First-principles data

## Ge(110), with one F on each top Ge atom, etch step (*Ge)GeF3 + Br(g) → *Ge• + GeBrF3(g) (Br• breaking the last Ge-Ge back bond; once the site has reacted with 2 F2), 1.36 nm² cell
transition-state theory on rev-vdW-DF2//r2SCAN+rVV10 results
remark: r2SCAN+rVV10 missed its lab check on barriers; semilocal DFT tends to lower or remove radicals' barriers; without the halogen atom's spin-orbit coupling
log10 of the rate of crossing the barrier in s⁻¹ (from the gas at 1 Torr, per free site, 25 °C): 4.3
log10 of the rate of crossing the barrier in s⁻¹ (from the gas at 1 Torr, per free site, 250 °C): 4.2
log10 of the rate of crossing the barrier in s⁻¹ (from the gas at 1 Torr, per free site, 600 °C): 4.2

## α-cristobalite SiO2(101) surface with 4.9 single silanol groups/nm², reaction O-SiHMe2* + NH3 → O-SiMe2(NH2)* + H2 (co-reactant's ligand exchange; following O-H* + SiH2Me2 → O-SiHMe2* + H2; the grafted Si is bonded to one O of the surface), 1.63 nm² supercell
transition-state theory on r2SCAN+rVV10 results
remark: this method missed its lab check on barriers
log10 of the rate of crossing the barrier in s⁻¹ (from the gas at 1 Torr, per free site, 100 °C): -7.8
log10 of the rate of crossing the barrier in s⁻¹ (from the gas at 1 Torr, per free site, 200 °C): -6.1
log10 of the rate of crossing the barrier in s⁻¹ (from the gas at 1 Torr, per free site, 300 °C): -4.9
log10 of the rate of crossing the barrier in s⁻¹ (from the gas at 1 Torr, per free site, 400 °C): -4.1
log10 of the rate constant of crossing the barrier in s⁻¹ (from the adsorbed state, 100 °C): -7.1
log10 of the rate constant of crossing the barrier in s⁻¹ (from the adsorbed state, 200 °C): -3.4

## Si(100)-(2×1) passivated with one I per dimer atom (two per dimer), etch step (*Si)2(*SiI)SiI + Br(g) → (*Si)2SiIBr + *SiI• (Br• breaking the Si-Si dimer bond), 1.18 nm² surface cell
transition-state theory on RPBE//r2SCAN+rVV10 results
remark: r2SCAN+rVV10 missed its lab check on barriers; includes the strain of a crowded layer; semilocal DFT tends to lower or remove radicals' barriers; without the halogen atom's spin-orbit coupling
log10 of the rate of crossing the barrier in s⁻¹ (from the gas at 1 Torr, per free site, 250 °C): -6.7
log10 of the rate of crossing the barrier in s⁻¹ (from the gas at 1 Torr, per free site, 600 °C): -2.6

## NH2- and H-covered AlN(10-10), each outermost Al bearing one NH2 and each outermost N one H, reaction N-H* + SiCl4 → N-SiCl3* + HCl (first ligand exchange), 0.93 nm² surface cell
transition-state theory on r2SCAN+rVV10 results
remark: this method missed its lab check on barriers; the products lie above the transition state; the saddle may be that of another motion
log10 of the rate of crossing the barrier in s⁻¹ (from the gas at 1 Torr, per free site, 200 °C): 3.8
log10 of the rate of crossing the barrier in s⁻¹ (from the gas at 1 Torr, per free site, 300 °C): 3.0
log10 of the rate of crossing the barrier in s⁻¹ (from the gas at 1 Torr, per free site, 400 °C): 2.6
log10 of the rate constant of crossing the barrier in s⁻¹ (from the adsorbed state, 100 °C): 5.7
log10 of the rate constant of crossing the barrier in s⁻¹ (from the adsorbed state, 200 °C): 7.2
log10 of the rate constant of crossing the barrier in s⁻¹ (from the adsorbed state, 300 °C): 8.1